Calculated properties

- densified amorphous SiO2, one HCl molecule, at one cell's bottleneck, in a ring of 11 Si and 11 O atoms, centred 1.39 Å from the nearest atom of the undisturbed glass, closest contact H to O 2.03 Å: r²SCAN+rVV10 (remark: the glass is a bond-switching model; for the intact gas, which may also react with the glass) length of the diffusive jump over the energy barrier 3.7 Å, net displacement of the most displaced host atom in the barrier-crossing event 1.2 Å, saddle-point energy of that single hop relative to its higher-energy endpoint (lower-precision settings) 0.09 eV, saddle-point energy of that single hop relative to its lower-energy endpoint (lower-precision settings) 2.63 eV
- amorphous Si₃₆F₈O₆₈ representing fluorosilicate glass (SiOF) with 7 at.% F, one triplet O2 molecule, closest guest–host pair O···F at 2.64 Å, in one cell's bottleneck centred 2.51 Å from the nearest atom of the glass without the guest: r²SCAN+rVV10 (remark: the glass is a bond-switching model; the search can miss sites where the gas takes an electron or reacts) length of the diffusive jump over the energy barrier 3.3 Å, net displacement of the most displaced host atom in the barrier-crossing event 0.4 Å, saddle-point energy of that single hop relative to its higher-energy endpoint (lower-precision settings) 0.04 eV, saddle-point energy of that single hop relative to its lower-energy endpoint (lower-precision settings) 0.15 eV
- OSG network (SiCOH) of composition Si₃₀C₁₀O₅₅H₃₀ with a third as many CH3 groups as silicon atoms, one H2O molecule, closest guest–host pair H···O at 1.95 Å, in one cell's bottleneck centred 0.85 Å from the nearest atom of the glass without the guest: r²SCAN+rVV10 (remark: the glass is a bond-switching model; a lower path may be missing) length of the diffusive jump over the energy barrier 1.4 Å, net displacement of the most displaced host atom in the barrier-crossing event 1.5 Å, saddle-point energy of that single hop relative to its higher-energy endpoint (lower-precision settings) 0.08 eV, saddle-point energy of that single hop relative to its lower-energy endpoint (lower-precision settings) 0.10 eV
- Si₄₄N₆₂H₂₆ model of a-SiN:H with 20% hydrogen content, one CH4 molecule, in the ring of 6 Si and 6 N atoms forming one cell's bottleneck, centred 1.77 Å from the nearest atom of the undisturbed network, closest approach 1.62 Å (H to H): r²SCAN+rVV10 (remark: the glass is a bond-switching model) length of the diffusive jump over the energy barrier 5.7 Å, net displacement of the most displaced host atom in the barrier-crossing event 0.8 Å, saddle-point energy of that single hop relative to its higher-energy endpoint (lower-precision settings) 2.05 eV, saddle-point energy of that single hop relative to its lower-energy endpoint (lower-precision settings) 2.29 eV
- Si₄₂C₁₀O₆₄ model of amorphous silicon oxycarbide containing 9 at.% carbon and no hydrogen, one Ne atom, single-cell bottleneck in a ring containing 6 silicon, 1 carbon and 5 oxygen atoms, center-to-nearest-atom distance 1.73 Å in the pristine glass, closest approach 2.27 Å between Ne and O: r²SCAN+rVV10 (remark: the glass is a bond-switching model) length of the diffusive jump over the energy barrier 7.4 Å, net displacement of the most displaced host atom in the barrier-crossing event 0.0 Å, saddle-point energy of that single hop relative to its higher-energy endpoint (lower-precision settings) 1.24 eV, saddle-point energy of that single hop relative to its lower-energy endpoint (lower-precision settings) 1.25 eV
- amorphous HfSiO4, one H2 molecule, at one cell's bottleneck, in a ring of 3 Hf, 4 Si and 7 O atoms, centred 1.95 Å from the nearest atom of the undisturbed glass, closest contact H to O 2.09 Å: r²SCAN+rVV10 (remark: a learned potential made the glass) length of the diffusive jump over the energy barrier 4.9 Å, net displacement of the most displaced host atom in the barrier-crossing event 0.1 Å, saddle-point energy of that single hop relative to its higher-energy endpoint (lower-precision settings) 0.80 eV, saddle-point energy of that single hop relative to its lower-energy endpoint (lower-precision settings) 1.02 eV
- BPSG (Si₂₈B₆P₄O₇₅ model, Si:B:P = 14:3:2), one Xe atom, one cell's bottleneck, ring composition 7 Si, 1 B, 3 P, 11 O, center 2.22 Å from the nearest unperturbed host atom, shortest guest–host distance 2.84 Å (Xe–O): r²SCAN+rVV10 (remark: the glass is a bond-switching model) length of the diffusive jump over the energy barrier 3.8 Å, net displacement of the most displaced host atom in the barrier-crossing event 0.9 Å, saddle-point energy of that single hop relative to its higher-energy endpoint (lower-precision settings) 0.49 eV, saddle-point energy of that single hop relative to its lower-energy endpoint (lower-precision settings) 1.06 eV
- organosilicate glass (SiCOH) with 25% of its bridges as Si-CH₂-Si (Si₃₂C₁₆O₄₈H₃₂ model), one CO molecule, passing through a ring of 7 Si, 1 C and 6 O at one cell's bottleneck, centered 2.02 Å from the nearest atom of the glass before gas insertion, closest approach O to H 2.13 Å: r²SCAN+rVV10 (remark: the glass is a bond-switching model) length of the diffusive jump over the energy barrier 5.2 Å, net displacement of the most displaced host atom in the barrier-crossing event 1.4 Å, saddle-point energy of that single hop relative to its higher-energy endpoint (lower-precision settings) 0.89 eV, saddle-point energy of that single hop relative to its lower-energy endpoint (lower-precision settings) 1.29 eV